Formula; Symmetry; System; Method; Remark; Result
hexagonal Al2NI; P-6m2; in the Ga2NI lattice; r2SCAN+rVV10; -; "mean NN distance 2.426 Å; average distance from the Al site to its first coordination shell 2.124 Å"
rhombohedral AgLiCl2; R-3m; uniaxial strain ∥ [1-100]: +1.6%, transverse dimensions constant; PBEsol; -; "mean NN distance 2.615 Å; minimum distance from Ag to its nearest neighbors 2.724 Å; largest Ag–ligand distance in the first coordination shell 2.732 Å"
monoclinic Ti5HfC3N3; Pm; sheared by +3% between the [001] and [010] axes; PBE; -; "mean NN distance 2.127 Å; minimum distance from N to its nearest neighbors 2.103 Å; largest N–ligand distance in the first coordination shell 2.251 Å"
trigonal In6NP3Sb2; P3m1; uniaxial strain ∥ [1-100]: -2.4%, transverse dimensions constant; r2SCAN; -; "mean NN distance 2.498 Å; minimum distance from P to its nearest neighbors 2.504 Å; largest P–ligand distance in the first coordination shell 2.586 Å"
orthorhombic Au3Na4; Cmmm; (001)-plane biaxial strain: +1%, cell clamped out of plane; PBEsol; -; "mean NN distance 2.836 Å; minimum distance from Au to its nearest neighbors 2.836 Å; largest Au–ligand distance in the first coordination shell 3.085 Å"
rhombohedral arsenic triiodide; R-3; -; r2SCAN+D3(BJ); doubtful; mean NN distance 2.669 Å
GeSiO4; Imm2; -; PBEsol; doubtful; mean NN distance 1.640 Å
monoclinic TiWZr2Si4; Pm; uniaxial strain ∥ [100]: -2.4%, transverse dimensions constant; r2SCAN; -; "mean NN distance 2.501 Å; minimum distance from Si to its nearest neighbors 2.382 Å; largest Si–ligand distance in the first coordination shell 2.801 Å"
HfSSe; -; sheet; PBE; -; "mean NN distance 2.593 Å; vertical distance between the top and bottom atoms 3.271 Å; lattice parameter a 3.712 Å; unit-cell parameter b 19.26 Å; average of the 6 shortest interatomic distances from the Hf site 2.623 Å"
tetragonal InHF2; P4/mmm; (001)-plane biaxial strain: -2.4%, cell clamped out of plane; PBEsol; -; "mean NN distance 1.944 Å; minimum distance from F to its nearest neighbors 2.050 Å; largest F–ligand distance in the first coordination shell 2.050 Å"
orthorhombic manganese disulfide; Pnnm; (001)-plane biaxial strain: +4.5%, cell clamped out of plane; PBE; -; "mean NN distance 2.311 Å; minimum distance from S to its nearest neighbors 2.311 Å; largest S–ligand distance in the first coordination shell 2.572 Å"
W2Mo2SSe7; P3m1; -1.5% biaxial strain in the (0001) plane, other dimensions held; PBE+D3(BJ); -; "mean NN distance 2.501 Å; minimum distance from W to its nearest neighbors 2.412 Å; largest W–ligand distance in the first coordination shell 2.531 Å"
tetragonal scandium arsenate; I-4; in the AlAsO4 lattice; PBE; -; "mean NN distance 1.753 Å; average of the 4 shortest interatomic distances from the Sc site 1.976 Å"
CrMn3O8; C2/m; +1.6% uniaxial strain along [001], other dimensions held; PBE; -; "mean NN distance 1.898 Å; minimum distance from Cr to its nearest neighbors 1.906 Å; largest Cr–ligand distance in the first coordination shell 1.920 Å"
GeGa2Te4; -; sheet; PBEsol; -; "mean NN distance 2.759 Å; vertical distance between the top and bottom atoms 10.06 Å; lattice parameter a 4.003 Å; average of the 6 shortest interatomic distances from the Ga site 2.837 Å"
trigonal PtSeTe; P3m1; uniaxial strain ∥ [11-20]: +2.4%, transverse dimensions constant; PBEsol; -; "mean NN distance 2.600 Å; minimum distance from Te to its nearest neighbors 2.647 Å; largest Te–ligand distance in the first coordination shell 2.663 Å"
GaAl3O6; R3; -3% uniaxial strain along [0001], other dimensions held; PBE; -; "mean NN distance 1.871 Å; minimum distance from Al to its nearest neighbors 1.864 Å; largest Al–ligand distance in the first coordination shell 1.978 Å"
rhombohedral ordered NaCl0.8Br0.2; R-3m; (0001)-plane biaxial strain: -2.25%, cell clamped out of plane; PBEsol; -; "mean NN distance 2.777 Å; minimum distance from Na to its nearest neighbors 2.766 Å; largest Na–ligand distance in the first coordination shell 2.873 Å"
VTe2; -; sheet; PBEsol; -; "mean NN distance 2.666 Å; vertical distance between the top and bottom atoms 3.487 Å; lattice parameter a 3.492 Å; average of the 3 shortest interatomic distances from the Te site 2.666 Å"
SnSe; -; sheet; PBE; -; "mean NN distance 2.740 Å; vertical distance between the top and bottom atoms 1.560 Å; lattice parameter a 3.901 Å; average of the 3 shortest interatomic distances from the Sn site 2.740 Å"
orthorhombic Au2Pd2Pt3Ni; Fmm2; (010)-plane biaxial strain: +2.25%, cell clamped out of plane; PBE; -; "mean NN distance 2.787 Å; minimum distance from Ni to its nearest neighbors 2.733 Å; largest Ni–ligand distance in the first coordination shell 2.950 Å"
tetragonal LiNaI6O16; P-4; (100)-plane biaxial strain: +1.6%, cell clamped out of plane; PBE; doubtful: the cell may not be fully relaxed; "mean NN distance 1.892 Å; minimum distance from Li to its nearest neighbors 2.315 Å; largest Li–ligand distance in the first coordination shell 2.315 Å"
zirconium disulfide; -; sheet, ε_biax = -1.5% in plane; r2SCAN; -; "mean NN distance 2.558 Å; vertical distance between the top and bottom atoms 2.923 Å; minimum distance from Zr to its nearest neighbors 2.558 Å; largest Zr–ligand distance in the first coordination shell 2.558 Å"
GaAlO3; Cm; -3% biaxial strain in the (001) plane, other dimensions held; PBE; -; "mean NN distance 1.818 Å; minimum distance from O to its nearest neighbors 1.770 Å; largest O–ligand distance in the first coordination shell 2.042 Å"
orthorhombic NiPdPtRu; Pmmm; sheared by +4.5% between the [001] and [010] axes; PBEsol; -; "mean NN distance 2.607 Å; minimum distance from Pt to its nearest neighbors 2.607 Å; largest Pt–ligand distance in the first coordination shell 2.727 Å"
trigonal Ga2BiN3; P3m1; in the InGa2N3 lattice; LDA; -; "mean NN distance 1.977 Å; average of the 4 shortest interatomic distances from the Bi site 2.234 Å"
monoclinic Mo2W2S7Se; Pm; (001)-plane biaxial strain: -1.5%, cell clamped out of plane; PBE+D3(BJ); -; "mean NN distance 2.402 Å; minimum distance from Se to its nearest neighbors 2.509 Å; largest Se–ligand distance in the first coordination shell 2.515 Å"
lead selenide; -; sheet, ε_biax = -1% in plane; PBEsol; -; "mean NN distance 2.795 Å; vertical distance between the top and bottom atoms 2.826 Å; minimum distance from Pb to its nearest neighbors 2.795 Å; largest Pb–ligand distance in the first coordination shell 3.026 Å"
indium monosulfide; -; sheet, uniaxial strain of +2.4% parallel to the shortest primitive vector, no Poisson relaxation; PBEsol; -; "mean NN distance 2.522 Å; vertical distance between the top and bottom atoms 5.107 Å; minimum distance from S to its nearest neighbors 2.522 Å; largest S–ligand distance in the first coordination shell 2.533 Å"
rhombohedral VNbLi2F6; R3; sheared by +3.38% between the [0001] and [11-20] axes; PBEsol; doubtful; "mean NN distance 1.974 Å; minimum distance from Li to its nearest neighbors 1.927 Å; largest Li–ligand distance in the first coordination shell 2.150 Å"
tetragonal Hf2SnPb3O9; P4/mmm; in the Pb3SnTi2O9 lattice; PBEsol; -; "mean NN distance 2.144 Å; average of the 6 shortest interatomic distances from the Hf site 1.991 Å"
LuAuH2F2; R3m; on the lattice of LuAgH2F2; PBE+D3(BJ); -; "mean NN distance 2.039 Å; average of the 3 shortest interatomic distances from the Au site 2.045 Å"